Relaxed structures from a DFT study of these cases:
- a 2-atom Fe cluster on α-cristobalite SiO2(101) with 2.4 OSiMe3 and 2.4 OH per nm²
- a single Fe adatom on α-cristobalite SiO2(101) with 2.4 OSiMe3 and 2.4 OH per nm²
- a 3-atom Fe cluster on α-cristobalite SiO2(101) with 2.4 OSiMe3 and 2.4 OH per nm²
- a 4-atom Fe cluster on α-cristobalite SiO2(101) with 2.4 OSiMe3 and 2.4 OH per nm²
- a 5-atom Fe cluster on α-cristobalite SiO2(101) with 2.4 OSiMe3 and 2.4 OH per nm²
- a 6-atom Fe cluster on α-cristobalite SiO2(101) with 2.4 OSiMe3 and 2.4 OH per nm²

They can include metastable forms and reference structures, such as a clean host or a free molecule. Learned potentials proposed many of the starting structures, and made any amorphous part.

A slab (C12Fe4H48O64Si36, net moment 14 μB), relaxed in r2SCAN+rVV10 with the first 40 atoms held:
164
Lattice="12.8567 0 0 -2.0524 12.6918 0 0 0 30.6" pbc="T T F"
H 7.08 2.814 2
H 3.353 5.987 2
H -0.375 9.16 2
H 8.755 12.333 2
H 1.73 0.184 2.474
H 10.859 3.357 2.474
H 7.132 6.53 2.474
H 3.405 9.703 2.474
O 5.86 1.102 3.332
O 2.133 4.275 3.332
O 11.262 7.448 3.332
O 7.535 10.621 3.332
Si 6.589 2.542 3.355
Si 2.862 5.715 3.355
Si -0.866 8.888 3.355
Si 8.264 12.061 3.355
Si 2.254 0.294 3.843
O 9.266 0.518 3.774
Si 11.383 3.467 3.843
O 5.539 3.691 3.774
Si 7.656 6.64 3.843
O 1.812 6.864 3.774
Si 3.929 9.813 3.843
O 10.942 10.037 3.774
O 0 2.816 3.898
O 9.129 5.989 3.898
O 5.402 9.162 3.898
O 1.675 12.335 3.898
Si 5.232 0.017 4.345
O 2.383 1.84 4.29
Si 1.505 3.19 4.345
O 11.512 5.013 4.29
Si 10.634 6.363 4.345
O 7.785 8.186 4.29
Si 6.907 9.536 4.345
O 4.058 11.358 4.29
O 7.806 2.577 4.414
O 4.078 5.75 4.414
O 0.351 8.923 4.414
O 9.48 12.096 4.414
Si 9.104 1.723 4.834
Si 5.377 4.892 4.849
Si 1.649 8.069 4.839
O 10.411 2.671 4.866
O 6.681 5.846 4.866
O 2.957 9.016 4.866
Si 10.778 11.235 4.855
O -0.774 12.19 4.865
O 5.278 0.635 5.836
O 10.672 7 5.829
O 6.936 10.153 5.845
O 1.524 3.8 5.851
O 8.878 1.121 6.307
O 5.189 4.297 6.338
O 1.428 7.487 6.324
O 10.586 10.639 6.344
O 9.597 5.073 7.22
O 2.106 11.42 7.243
Si 4.832 0.197 7.323
O 0.477 1.891 7.3
Si 10.236 6.556 7.318
O 5.867 8.235 7.258
Si 6.503 9.719 7.339
Si 1.117 3.372 7.356
O 11.09 0.566 7.649
Si 9.596 1.16 7.747
O 3.627 6.937 7.677
O 7.371 3.771 7.767
Si 5.859 4.332 7.809
Si 2.134 7.534 7.772
O -0.116 10.092 7.794
Si -1.624 10.669 7.829
O 3.73 1.234 7.879
O 9.129 7.576 7.895
O 5.392 10.733 7.934
O 0.015 4.389 7.97
O 6.103 0.24 8.313
Si 12.543 0.879 8.29
O 9.698 2.673 8.316
O 2.4 3.435 8.333
Si 8.88 4.065 8.268
O 11.52 6.604 8.292
Si 5.098 7.236 8.274
O 7.763 9.765 8.342
Si 1.383 10.429 8.305
O 5.91 5.845 8.39
O 2.209 9.038 8.369
O -1.551 12.183 8.401
O 8.718 0.251 8.734
O 4.984 3.402 8.791
Si -0.09 5.743 8.848
O 1.269 6.61 8.762
O 10.339 9.752 8.811
Si 5.309 12.07 8.849
Si 3.63 2.521 8.854
Si 8.991 8.86 8.878
O 12.439 1.482 9.793
O 8.958 4.665 9.771
O 5.042 7.844 9.777
O 1.42 11.055 9.801
H 12.011 2.334 9.912
H 4.68 8.726 9.905
H 1.081 11.946 9.937
H 8.408 5.423 9.992
O 3.384 1.997 10.352
O -0.303 5.405 10.411
O 8.724 8.351 10.371
O 5.136 11.693 10.399
H -0.006 8.517 10.504
H 7.686 2.161 10.641
H 5.993 1.733 10.917
H 11.157 8.183 10.868
H 9.903 0.333 11.224
H 3.885 4.941 11.226
H 6.767 6.074 11.167
C 6.995 1.693 11.348
C -0.688 8.127 11.266
H 6.38 9.89 11.307
H 0.925 3.601 11.417
H 2.256 6.794 11.606
Si -0.168 6.409 11.727
Si 5.465 12.639 11.745
H 5.244 3.957 11.772
Si 3.175 2.64 11.877
Si 8.02 8.095 11.852
H 0.825 1.958 12.049
C 4.195 4.197 11.965
H 8.254 5.568 12.019
C 7.464 6.32 11.976
C 1.355 2.908 12.143
H -0.623 8.8 12.124
C 6.524 9.167 12.109
C 7.297 12.651 12.089
H 5.621 8.559 12.176
H 6.995 2.308 12.258
C 1.562 6.478 12.389
H 7.698 11.671 12.351
H 10.534 5.59 12.568
H 1.912 5.527 12.788
H 3.44 11.78 12.849
H 3.349 0.401 12.912
H 9.561 0.636 12.925
H 6.887 6.212 12.903
H 4.143 4.665 12.951
C 11.547 5.603 12.995
H 6.628 9.719 13.043
C 3.756 1.394 13.123
H 1.173 3.297 13.149
H 11.906 4.574 13.145
H 10.173 7.929 13.121
H 9.566 9.583 13.061
C 4.484 11.904 13.14
H 4.842 1.318 13.162
H 1.613 7.221 13.19
C 9.27 8.534 13.158
H 4.869 10.924 13.421
H 11.566 6.171 13.935
H 4.517 12.549 14.023
H 3.41 1.682 14.12
H 8.824 8.402 14.148
Fe 10.05 4.548 14.526
Fe 8.504 2.858 14.597
Fe 6.412 3.393 15.338
Fe 7.945 5.097 15.292

A slab (C12Fe4H48O64Si36, net moment 14 μB), relaxed in r2SCAN+rVV10 with the first 40 atoms held:
164
Lattice="12.8567 0 0 -2.0524 12.6918 0 0 0 30.6" pbc="T T F"
H 7.08 2.814 2
H 3.353 5.987 2
H -0.375 9.16 2
H 8.755 12.333 2
H 1.73 0.184 2.474
H 10.859 3.357 2.474
H 7.132 6.53 2.474
H 3.405 9.703 2.474
O 5.86 1.102 3.332
O 2.133 4.275 3.332
O 11.262 7.448 3.332
O 7.535 10.621 3.332
Si 6.589 2.542 3.355
Si 2.862 5.715 3.355
Si -0.866 8.888 3.355
Si 8.264 12.061 3.355
Si 2.254 0.294 3.843
O 9.266 0.518 3.774
Si 11.383 3.467 3.843
O 5.539 3.691 3.774
Si 7.656 6.64 3.843
O 1.812 6.864 3.774
Si 3.929 9.813 3.843
O 10.942 10.037 3.774
O 0 2.816 3.898
O 9.129 5.989 3.898
O 5.402 9.162 3.898
O 1.675 12.335 3.898
Si 5.232 0.017 4.345
O 2.383 1.84 4.29
Si 1.505 3.19 4.345
O 11.512 5.013 4.29
Si 10.634 6.363 4.345
O 7.785 8.186 4.29
Si 6.907 9.536 4.345
O 4.058 11.358 4.29
O 7.806 2.577 4.414
O 4.078 5.75 4.414
O 0.351 8.923 4.414
O 9.48 12.096 4.414
Si 9.103 1.722 4.834
Si 5.377 4.891 4.849
Si 1.649 8.069 4.839
O 10.411 2.671 4.867
O 6.681 5.846 4.866
O 2.957 9.016 4.866
Si 10.778 11.235 4.855
O -0.774 12.19 4.866
O 5.278 0.637 5.836
O 10.673 7.001 5.829
O 6.935 10.154 5.845
O 1.525 3.8 5.85
O 8.877 1.12 6.307
O 5.191 4.296 6.338
O 1.428 7.486 6.324
O 10.586 10.638 6.344
O 9.596 5.074 7.219
O 2.107 11.422 7.245
Si 4.833 0.199 7.323
O 0.478 1.891 7.3
Si 10.236 6.558 7.317
O 5.865 8.237 7.259
Si 6.502 9.722 7.34
Si 1.117 3.373 7.356
O 11.092 0.565 7.648
Si 9.598 1.16 7.746
O 3.627 6.936 7.677
O 7.372 3.77 7.77
Si 5.86 4.332 7.81
Si 2.134 7.534 7.772
O -0.115 10.092 7.794
Si -1.623 10.669 7.829
O 3.73 1.237 7.879
O 9.128 7.578 7.894
O 5.393 10.736 7.936
O 0.015 4.391 7.967
O 6.104 0.244 8.313
Si 12.544 0.879 8.29
O 9.702 2.674 8.314
O 2.4 3.438 8.334
Si 8.882 4.065 8.268
O 11.52 6.606 8.293
Si 5.098 7.237 8.274
O 7.763 9.767 8.343
Si 1.384 10.429 8.305
O 5.912 5.846 8.389
O 2.211 9.038 8.368
O -1.549 12.184 8.4
O 8.72 0.253 8.736
O 4.984 3.404 8.793
Si -0.091 5.743 8.847
O 1.268 6.612 8.764
O 10.34 9.752 8.812
Si 5.31 12.074 8.85
Si 3.63 2.523 8.855
Si 8.991 8.861 8.878
O 12.44 1.481 9.793
O 8.962 4.665 9.772
O 5.042 7.843 9.778
O 1.42 11.054 9.802
H 12.012 2.334 9.913
H 4.677 8.725 9.906
H 1.082 11.945 9.939
H 8.409 5.418 9.997
O 3.383 1.998 10.353
O -0.304 5.401 10.409
O 8.725 8.351 10.371
O 5.134 11.7 10.401
H -0.016 8.514 10.51
H 7.682 2.162 10.64
H 5.99 1.742 10.933
H 11.148 8.176 10.873
H 6.761 6.076 11.142
H 9.903 0.335 11.222
H 3.877 4.944 11.227
C -0.697 8.121 11.27
H 6.382 9.893 11.298
C 6.997 1.699 11.355
H 0.922 3.596 11.421
H 2.248 6.792 11.614
Si -0.175 6.402 11.729
Si 5.465 12.644 11.748
H 5.239 3.963 11.772
Si 8.014 8.092 11.848
Si 3.173 2.641 11.878
H 0.825 1.952 12.05
C 4.19 4.2 11.966
H 8.233 5.564 12.018
C 7.446 6.32 11.961
C 1.353 2.904 12.145
H -0.633 8.791 12.13
C 6.524 9.174 12.103
C 7.298 12.656 12.089
H 5.617 8.572 12.178
H 7.009 2.316 12.262
C 1.553 6.473 12.395
H 7.7 11.678 12.354
H 10.526 5.576 12.56
H 1.904 5.524 12.793
H 3.352 0.404 12.919
H 9.564 0.644 12.922
H 6.854 6.215 12.879
H 3.442 11.78 12.852
H 4.137 4.668 12.953
C 11.538 5.59 12.99
H 6.636 9.732 13.034
C 3.759 1.398 13.125
H 11.898 4.561 13.14
H 10.16 7.905 13.124
H 9.563 9.563 13.073
C 4.486 11.906 13.142
H 4.845 1.321 13.16
H 1.169 3.291 13.152
H 1.6 7.216 13.197
C 9.261 8.515 13.162
H 4.872 10.926 13.422
H 11.552 6.156 13.932
H 4.518 12.549 14.026
H 3.418 1.689 14.122
H 8.809 8.378 14.148
Fe 10.017 4.533 14.525
Fe 8.536 2.789 14.655
Fe 7.883 5.034 15.241
Fe 6.42 3.274 15.369

A slab (C12Fe4H48O64Si36, net moment 12 μB), relaxed in r2SCAN+rVV10 with the first 40 atoms held:
164
Lattice="12.8567 0 0 -2.0524 12.6918 0 0 0 30.6" pbc="T T F"
H 7.08 2.814 2
H 3.353 5.987 2
H -0.375 9.16 2
H 8.755 12.333 2
H 1.73 0.184 2.474
H 10.859 3.357 2.474
H 7.132 6.53 2.474
H 3.405 9.703 2.474
O 5.86 1.102 3.332
O 2.133 4.275 3.332
O 11.262 7.448 3.332
O 7.535 10.621 3.332
Si 6.589 2.542 3.355
Si 2.862 5.715 3.355
Si -0.866 8.888 3.355
Si 8.264 12.061 3.355
Si 2.254 0.294 3.843
O 9.266 0.518 3.774
Si 11.383 3.467 3.843
O 5.539 3.691 3.774
Si 7.656 6.64 3.843
O 1.812 6.864 3.774
Si 3.929 9.813 3.843
O 10.942 10.037 3.774
O 0 2.816 3.898
O 9.129 5.989 3.898
O 5.402 9.162 3.898
O 1.675 12.335 3.898
Si 5.232 0.017 4.345
O 2.383 1.84 4.29
Si 1.505 3.19 4.345
O 11.512 5.013 4.29
Si 10.634 6.363 4.345
O 7.785 8.186 4.29
Si 6.907 9.536 4.345
O 4.058 11.358 4.29
O 7.806 2.577 4.414
O 4.078 5.75 4.414
O 0.351 8.923 4.414
O 9.48 12.096 4.414
Si 9.093 1.718 4.83
Si 1.647 8.074 4.828
Si 10.777 11.238 4.85
O 10.412 2.654 4.866
Si 5.384 4.886 4.86
O 6.675 5.856 4.864
O 2.958 9.015 4.866
O -0.776 12.197 4.867
O 5.351 0.686 5.804
O 6.961 10.174 5.833
O 1.482 3.785 5.873
O 10.684 6.934 5.857
O 8.776 1.045 6.255
O 1.396 7.517 6.316
O 10.605 10.657 6.35
O 5.26 4.274 6.355
O 2.092 11.489 7.105
Si 4.851 0.244 7.261
O 5.956 8.248 7.263
Si 6.538 9.756 7.331
O 0.288 2.045 7.417
Si 1.061 3.463 7.405
Si 10.256 6.603 7.389
O 10.993 0.493 7.53
O 9.644 5.128 7.485
O 3.647 7.034 7.554
Si 9.504 1.149 7.679
Si 2.168 7.639 7.72
O 3.732 1.292 7.755
O 9.208 7.752 7.837
O -0.094 10.194 7.827
Si -1.605 10.754 7.828
Si 5.897 4.316 7.853
O 5.382 10.744 7.886
O 7.403 3.791 7.967
O 0.085 4.571 8.071
Si 12.38 0.89 8.227
O 9.688 2.663 8.163
Si 5.091 7.284 8.227
Si 1.432 10.536 8.233
O 6.057 0.23 8.327
O 2.263 9.153 8.285
O -1.557 12.301 8.346
O 2.357 3.416 8.37
O 5.824 5.859 8.397
O 11.564 6.774 8.356
O 7.781 9.865 8.35
O 8.668 0.267 8.745
Si 8.885 4.215 8.662
Si 3.619 2.51 8.808
O 4.946 3.416 8.815
O 1.343 6.769 8.783
Si 5.279 12.057 8.834
Si -0.038 5.944 8.912
Si 9.032 8.974 8.87
O 10.359 9.907 8.862
H 7.368 5.952 9.406
O 8.236 5.581 9.624
O 11.953 1.429 9.736
O 4.965 7.905 9.722
O 1.559 11.226 9.7
H 4.708 8.828 9.82
H 1.369 12.167 9.786
Fe 10.385 2.904 10.134
O 3.391 1.828 10.256
H 0.483 8.958 10.289
O 8.774 8.476 10.365
O 5.082 11.593 10.361
H 12.448 1.185 10.523
O -0.106 5.815 10.562
H 0.673 3.193 10.681
H 7.485 1.986 10.813
H 5.748 1.654 10.941
H 2.833 6.758 10.94
H -1.149 8.63 10.864
H -0.865 12.577 10.887
Fe 9.23 4.612 11.053
C -0.095 8.624 11.148
C 6.709 1.531 11.442
H 1.892 4.22 11.424
Fe 11.496 4.435 11.397
C 1.338 3.288 11.546
H 6.294 9.697 11.621
Si 2.523 1.866 11.666
Si 0.465 6.953 11.708
H 9.571 0 11.82
C 1.625 0.234 11.827
Si 5.074 12.448 11.797
C 2.313 6.859 11.892
H 5.971 7.995 11.93
H 0.053 9.366 11.938
Si 8.395 8.428 11.962
H 9.642 6.281 12.196
C 6.6 8.837 12.219
H 0.251 12.133 12.153
H 7.848 6.038 12.29
H 6.689 2.108 12.371
H 0.714 3.355 12.446
H 2.662 7.79 12.351
H 9.465 10.616 12.393
H 2.829 11.598 12.369
Fe 10.171 2.981 12.528
H 2.621 6.042 12.548
H 0.83 0.307 12.576
C 8.682 6.688 12.586
C 6.77 12.39 12.562
H 10.546 9.299 12.845
C 9.506 9.628 12.858
C 3.807 11.588 12.858
H 4.228 3.049 13.003
H 4.09 10.542 13.005
H 7.048 11.411 12.953
C 3.662 2.121 13.107
H 4.376 1.304 13.212
C -0.333 6.487 13.325
H 6.409 9.066 13.271
H 8.882 0.418 13.384
H 11.461 6.733 13.368
H -0.234 5.425 13.578
H 8.752 6.639 13.675
H 3.71 12.05 13.843
H 9.202 9.74 13.902
H 3.081 2.181 14.032
H 0.167 7.051 14.121

A slab (C12Fe4H48O64Si36, net moment 12 μB), relaxed in r2SCAN+rVV10 with the first 40 atoms held:
164
Lattice="12.8567 0 0 -2.0524 12.6918 0 0 0 30.6" pbc="T T F"
H 7.08 2.814 2
H 3.353 5.987 2
H -0.375 9.16 2
H 8.755 12.333 2
H 1.73 0.184 2.474
H 10.859 3.357 2.474
H 7.132 6.53 2.474
H 3.405 9.703 2.474
O 5.86 1.102 3.332
O 2.133 4.275 3.332
O 11.262 7.448 3.332
O 7.535 10.621 3.332
Si 6.589 2.542 3.355
Si 2.862 5.715 3.355
Si -0.866 8.888 3.355
Si 8.264 12.061 3.355
Si 2.254 0.294 3.843
O 9.266 0.518 3.774
Si 11.383 3.467 3.843
O 5.539 3.691 3.774
Si 7.656 6.64 3.843
O 1.812 6.864 3.774
Si 3.929 9.813 3.843
O 10.942 10.037 3.774
O 0 2.816 3.898
O 9.129 5.989 3.898
O 5.402 9.162 3.898
O 1.675 12.335 3.898
Si 5.232 0.017 4.345
O 2.383 1.84 4.29
Si 1.505 3.19 4.345
O 11.512 5.013 4.29
Si 10.634 6.363 4.345
O 7.785 8.186 4.29
Si 6.907 9.536 4.345
O 4.058 11.358 4.29
O 7.806 2.577 4.414
O 4.078 5.75 4.414
O 0.351 8.923 4.414
O 9.48 12.096 4.414
Si 9.101 1.719 4.845
Si 5.369 4.886 4.844
Si 1.652 8.072 4.829
Si 10.778 11.239 4.847
O 10.409 2.672 4.865
O 6.678 5.839 4.867
O 2.956 9.021 4.866
O -0.773 12.191 4.866
O 5.306 0.639 5.842
O 1.504 3.813 5.847
O 6.997 10.176 5.829
O 10.686 6.961 5.851
O 8.897 1.115 6.324
O 5.109 4.267 6.31
O 1.456 7.474 6.308
O 10.596 10.639 6.337
O 5.99 8.233 7.214
O 0.596 1.878 7.349
O 9.679 5.025 7.318
Si 6.594 9.721 7.324
O 2.217 11.448 7.283
Si 4.931 0.229 7.362
Si 1.193 3.375 7.373
Si 10.318 6.497 7.353
O 7.38 3.707 7.476
O 11.141 0.671 7.634
O 3.725 7.002 7.614
Si 5.902 4.302 7.719
Si 2.219 7.545 7.724
O -0.045 10.148 7.725
Si 9.617 1.178 7.769
Si -1.563 10.685 7.794
O 5.487 10.726 7.911
O 3.852 1.265 7.959
O 9.212 7.506 7.967
O 0.093 4.346 8.075
O 6.001 5.826 8.246
Si 5.21 7.222 8.204
O 6.222 0.238 8.334
Si 12.589 0.904 8.313
O 2.528 3.494 8.266
Si 8.769 4.049 8.252
O 11.634 6.584 8.297
O 2.233 9.039 8.331
O 7.883 9.754 8.306
Si 1.445 10.45 8.278
O 9.609 2.669 8.382
O -1.567 12.172 8.414
O 1.398 6.579 8.711
O 8.827 0.193 8.769
O 5.097 3.43 8.814
Si 9.105 8.852 8.846
O 10.475 9.697 8.779
Si 3.716 2.586 8.88
Si 0.03 5.747 8.87
Si 5.408 12.029 8.863
O 8.368 4.721 9.654
O 5.13 7.863 9.695
O 1.444 11.167 9.737
O 12.488 1.484 9.823
H 12.091 2.366 9.979
H 0.73 8.637 10.323
O 3.389 2.205 10.396
H 5.661 7.454 10.382
O 8.844 8.372 10.385
O 5.254 11.567 10.393
O -0.045 5.565 10.498
H 0.984 10.719 10.451
H 8.273 11.501 10.629
Fe 9.295 6.08 10.675
H 5.569 1.397 10.921
H 2.954 7.159 10.877
H 9.98 11.116 10.87
H 7.29 1.79 11.024
H -0.862 8.491 11.092
H 2.825 5.44 11.233
C 0.21 8.363 11.241
C 8.989 11.062 11.328
C 6.453 1.303 11.548
H 0.982 3.701 11.511
Fe 8.807 4.017 11.476
H 6.131 9.331 11.547
Fe 11.032 4.939 11.649
C 2.522 6.434 11.568
Si 0.67 6.603 11.64
H 10.602 6.606 11.552
Fe 10.575 2.714 11.821
Si 8.601 9.299 11.783
Si 4.93 12.242 11.869
H 0.594 2.058 11.987
Si 3.022 2.35 11.997
H 0.547 9.024 12.047
H 2.809 10.987 12.042
H 4.888 4.008 12.083
C 1.261 2.898 12.193
H 9.014 11.691 12.219
H 0.495 12.645 12.222
H 6.737 7.837 12.311
C 6.845 8.928 12.268
H 9.212 0.381 12.522
H 6.291 1.852 12.477
H 2.966 6.604 12.552
H 4.17 10.086 12.705
C 3.707 11.076 12.653
H 4.167 0.308 12.836
C 3.146 0.674 12.785
C 4.201 3.567 12.81
H 10.774 8.899 12.935
C 6.419 12.405 12.975
H 1.078 3.233 13.217
C 9.718 8.762 13.167
H 6.906 11.469 13.241
H 3.657 4.381 13.29
H -0.529 5.08 13.308
C -0.009 6.06 13.304
H 6.594 9.307 13.26
H 9.562 7.716 13.436
H 4.802 3.079 13.579
H -0.69 6.803 13.719
H 3.418 11.364 13.665
H 2.748 0.715 13.803
H 8.141 0.194 13.901
H 0.814 5.918 14.011
H 9.484 9.383 14.038

A slab (C12Fe4H48O64Si36, net moment 12 μB), relaxed in r2SCAN+rVV10 with the first 40 atoms held:
164
Lattice="12.8567 0 0 -2.0524 12.6918 0 0 0 30.6" pbc="T T F"
H 7.08 2.814 2
H 3.353 5.987 2
H -0.375 9.16 2
H 8.755 12.333 2
H 1.73 0.184 2.474
H 10.859 3.357 2.474
H 7.132 6.53 2.474
H 3.405 9.703 2.474
O 5.86 1.102 3.332
O 2.133 4.275 3.332
O 11.262 7.448 3.332
O 7.535 10.621 3.332
Si 6.589 2.542 3.355
Si 2.862 5.715 3.355
Si -0.866 8.888 3.355
Si 8.264 12.061 3.355
Si 2.254 0.294 3.843
O 9.266 0.518 3.774
Si 11.383 3.467 3.843
O 5.539 3.691 3.774
Si 7.656 6.64 3.843
O 1.812 6.864 3.774
Si 3.929 9.813 3.843
O 10.942 10.037 3.774
O 0 2.816 3.898
O 9.129 5.989 3.898
O 5.402 9.162 3.898
O 1.675 12.335 3.898
Si 5.232 0.017 4.345
O 2.383 1.84 4.29
Si 1.505 3.19 4.345
O 11.512 5.013 4.29
Si 10.634 6.363 4.345
O 7.785 8.186 4.29
Si 6.907 9.536 4.345
O 4.058 11.358 4.29
O 7.806 2.577 4.414
O 4.078 5.75 4.414
O 0.351 8.923 4.414
O 9.48 12.096 4.414
Si 9.104 1.721 4.846
Si 5.366 4.888 4.84
Si 1.652 8.074 4.83
Si 10.777 11.238 4.847
O 10.409 2.673 4.865
O 6.678 5.836 4.867
O 2.959 9.019 4.863
O -0.772 12.188 4.864
O 5.308 0.636 5.843
O 10.682 6.968 5.846
O 6.999 10.14 5.845
O 1.501 3.786 5.862
O 8.92 1.136 6.338
O 5.064 4.268 6.295
O 1.452 7.495 6.315
O 10.567 10.645 6.332
O 6.046 8.159 7.246
O 2.233 11.35 7.191
Si 4.922 0.137 7.331
O 9.697 4.995 7.263
Si 10.32 6.482 7.343
Si 6.624 9.663 7.344
O 0.586 1.832 7.353
Si 1.193 3.323 7.386
O 7.357 3.754 7.386
O 3.719 7.018 7.61
O 11.124 0.696 7.749
Si 5.856 4.262 7.699
Si 2.207 7.541 7.734
O -0.055 10.143 7.657
Si 9.59 1.159 7.806
Si -1.575 10.665 7.782
O 5.494 10.652 7.924
O 3.796 1.112 7.963
O 9.21 7.468 7.976
O 0.109 4.302 8.102
Si 8.727 4.077 8.18
Si 5.201 7.199 8.228
Si 1.423 10.426 8.246
O 6.193 0.147 8.325
O 2.539 3.4 8.275
O 5.89 5.749 8.322
O 11.648 6.551 8.264
O 7.903 9.71 8.334
Si 12.602 0.892 8.38
O 2.185 9.013 8.399
O -1.56 12.147 8.418
O 9.506 2.656 8.454
O 5.117 3.273 8.737
O 1.41 6.526 8.689
O 8.785 0.155 8.764
O 10.488 9.658 8.758
Si 3.721 2.462 8.854
Si 0.031 5.719 8.86
Si 9.126 8.803 8.879
Si 5.387 11.955 8.87
O 8.365 4.667 9.62
O 5.202 7.918 9.68
O 1.393 11.115 9.718
H 1.036 12.008 9.779
O -0.235 1.481 9.873
H -0.01 8.645 10.077
H 11.902 2.023 10.277
O 3.453 2.038 10.378
H 4.873 7.438 10.443
O 8.918 8.347 10.428
O 5.232 11.509 10.4
O -0.059 5.609 10.502
H 8.156 11.473 10.58
Fe 9.585 3.336 10.735
H 5.725 1.49 10.828
Fe 9.199 5.828 10.84
H 2.665 7.78 10.772
H 9.879 11.146 10.816
H 7.474 1.706 10.937
H 2.863 6.031 11.006
C -0.25 8.384 11.109
H -1.334 8.297 11.182
H 4.972 4.308 11.34
C 8.892 11.071 11.281
H 1.199 3.857 11.371
C 2.421 6.938 11.423
C 6.589 1.324 11.468
Fe 11.135 4.816 11.519
H 6.112 9.262 11.546
Si 0.565 6.792 11.58
H 0.088 9.212 11.737
Si 8.579 9.306 11.784
Si 3.262 2.592 11.936
H 2.641 11.175 11.946
Si 4.886 12.229 11.855
H 0.84 2.284 12.037
C 1.508 3.143 12.133
H 10.172 6.173 12.137
H 6.753 7.761 12.233
H 8.906 11.722 12.156
C 4.474 3.987 12.259
C 6.836 8.853 12.252
H 6.492 1.933 12.367
H 2.868 7.122 12.403
Fe 10.754 2.749 12.509
H 9.152 0.273 12.644
H 3.913 10.142 12.593
C 3.535 11.169 12.573
H 3.966 4.85 12.692
H 2.915 0.313 12.818
H 5.258 3.688 12.956
C 6.324 12.299 13.035
C 3.518 1.177 13.11
H 1.349 3.592 13.116
H 10.724 9.214 13.053
H 4.554 0.858 13.182
C 9.691 8.91 13.223
H -0.523 5.281 13.317
C 0.098 6.195 13.291
H 6.579 9.18 13.261
H 6.771 11.34 13.287
H 9.68 7.853 13.488
H 3.258 11.442 13.592
H -0.47 6.964 13.819
H 0.994 5.967 13.874
H 8.007 0.059 13.962
H 3.191 1.482 14.108
H 9.318 9.481 14.08
